Computed values

amorphous phase of In-Ga-Zn-O with 1:1:2 cation stoichiometry, Zn atom (neighbours O at 1.87, 1.89 and 1.94 Å; nearest metal Ga at 2.94 Å; 2.23 Å from the defect) at interstitial H (charge +1; as a hydroxyl; nearest metals Zn at 2.2 Å, Zn at 2.5 Å, In at 2.6 Å, In at 2.8 Å and In at 2.8 Å); LAK on r2SCAN geometries (remark: such values missed their lab check; a learned potential made the glass); C_Q(⁶⁷Zn): 50.8 MHz; electric-field-gradient (EFG) asymmetry η: 0.34
amorphous phase of In-Ga-Zn-O with 1:1:4 cation stoichiometry, Zn atom (bonded to 4 O at 1.98 to 2.05 Å), defect-free, quenched sample 4; r²SCAN (remark: such values missed their lab check; a learned potential made the glass); C_Q(⁶⁷Zn): 19.2 MHz; electric-field-gradient (EFG) asymmetry η: 0.53